At the r²SCAN+U level, CdVF6 [No. 2] shows an average Cd Bader charge of 1.58 e, an average V Bader charge of 2.46 e and an average F Bader charge of -0.67 e.

At the DFT (r2SCAN) level, PbMgCr2O8 [No. 164] shows an average Pb Bader charge of 1.60 e, an average Mg Bader charge of 1.78 e, an average Cr Bader charge of 2.21 e and an average O Bader charge of -0.98 e.

According to r²SCAN+U, PaPuO4 [I41/amd] has an average Pa Bader charge of 2.95 e, an average Pu Bader charge of 2.19 e and an average O Bader charge of -1.28 e.

At the r²SCAN+U level, Na4NpO5 [No. 87] shows an average Na Bader charge of 0.87 e, an average Np Bader charge of 2.73 e and an average O Bader charge of -1.24 e.

At the DFT (r2SCAN) level, Pt7Cu2 [No. 162] shows an average Pt Bader charge of -0.13 e and an average Cu Bader charge of 0.44 e.

According to DFT (r2SCAN), YSc2P3 [No. 164] has an average Y Bader charge of 1.82 e, an average Sc Bader charge of 1.73 e and an average P Bader charge of -1.76 e.

At the DFT (r2SCAN) level, CrPdAl2 [P4/mmm] shows an average Cr Bader charge of -0.28 e, an average Pd Bader charge of -1.94 e and an average Al Bader charge of 1.11 e.

According to r²SCAN+rVV10, Au2P2Se6 [No. 12] has an average Au Bader charge of 0.15 e, an average P Bader charge of 0.41 e and an average Se Bader charge of -0.19 e.